Nb2Au in Fmmm by r2SCAN → calculated SOC-corrected band gap 0.00 eV
Sn4Cu2NbHf in P4mm, tetragonal by r2SCAN → calculated SOC-corrected band gap 0.00 eV
V2PtSe6 in C2/m, monoclinic by HSE06 → calculated SOC-corrected band gap 0.00 eV
LaNiRhGaSn in P4/nmm by r2SCAN → calculated SOC-corrected band gap 0.00 eV
Ti2ScTe4 in C2/m, monoclinic by r²SCAN+rVV10 → calculated SOC-corrected band gap 0.00 eV
Sn3GaPd12 in P4/mmm, tetragonal by r2SCAN → calculated SOC-corrected band gap 0.00 eV
Bi2Pt2ZrMg in I-42d, tetragonal by HSE06 → calculated SOC-corrected band gap 0.00 eV
Pd8La2Sb in Amm2, orthorhombic by r2SCAN → calculated SOC-corrected band gap 0.00 eV
PaHI2 in R3m, rhombohedral by r²SCAN+rVV10 → calculated SOC-corrected band gap 0.00 eV
Pt3Mg2Ge in R-3m, rhombohedral by HSE06 → calculated SOC-corrected band gap 0.00 eV
Bi4GaBa4 in P42/nmc, tetragonal by r²SCAN+rVV10 → calculated SOC-corrected band gap 0.00 eV
SnCaSr in P63/mmc, hexagonal by r2SCAN → calculated SOC-corrected band gap 0.00 eV